BeAg2SiS4 (I-42m, No. 121) was studied in BEEF-vdW, where its mean electron effective mass equals 0.26 electron masses.

ZrTiSe4Br4 (C2, No. 5) was studied in r2SCAN+D3(BJ) (remark: doubtful), where its mean electron effective mass equals 1.49 electron masses.

Within OFR2, Mg3HgS2Te2 (P3m1, No. 156) is found to have a mean electron effective mass of 0.16 electron masses.

Sr5CaGeO8 (Immm, No. 71) was studied in r2SCAN+D3(BJ)-ATM, where its mean electron effective mass equals 0.40 electron masses.

Within rVV10+SOC, MgZnTh2N4 (Pmm2, No. 25) is found to have a mean electron effective mass of 0.26 electron masses.

Within GGA-PBEsol, Ba2ScAsO6 (Fm-3m) is found to have a mean electron effective mass of 0.57 electron masses.

Be3CdZn2Se6 (P3m1) was studied in LDA, where its mean electron effective mass equals 0.15 electron masses.

KRb3Cl4F4 (Amm2) was studied in GGA-PBEsol, where its mean electron effective mass equals 1.45 electron masses.

Zr2HgI2Br2 (C2/m, No. 12) was studied in HSE (remark: doubtful: it relaxed to a cell whose proportions differ from the given one's by over 8%), where its mean electron effective mass equals 0.84 electron masses.

Pb3SnSe3S (Cm, No. 8) was studied in r²SCAN (remark: doubtful: the cells may differ in a second way, such as a distortion that only some of them made, so their differences needn't come from the stated change), where its mean electron effective mass equals 0.16 electron masses.

Within optB88-vdW, BaNb2O6 (C2/m, No. 12) is found to have a mean electron effective mass of 1.07 electron masses.

SbAsOS2 (Cmc21, No. 36) was studied in HSE06+D3(BJ), where its mean electron effective mass equals 0.41 electron masses.

Within r²SCAN, LuSc2Ga2N5 (R-3m, No. 166) is found to have a mean electron effective mass of 0.45 electron masses.

LaIn2SbTe6 (Pm, No. 6) was studied in SCAN+rVV10, where its mean electron effective mass equals 0.24 electron masses.

Within r²SCAN, InGa2Al2P5 (I-4m2, No. 119) is found to have a mean electron effective mass of 0.31 electron masses.

TlIn4I2Br3 (Imm2, No. 44) was studied in LDA (remark: doubtful), where its mean electron effective mass equals 0.22 electron masses.